monoclinic hafnium oxide in P2$_{1}$/c, No. 14, defect pair of a niobium-for-hafnium substitution and a nitrogen-for-oxygen substitution, charge +1, spin 1/2, on the O site with 3 Hf at a mean 2.08 Å, about C1 symmetry, nucleus: O with 3 Hf at 2.04 to 2.13 Å, 2.79 Å from the atom with the most spin | HSE06 hybrid DFT (remark: this charge is never the stable one; the sign means little, as η is near 1) | eQV_zz/h at the ¹⁷O nucleus: 0.62 MHz | η$_{EFG}$: 0.92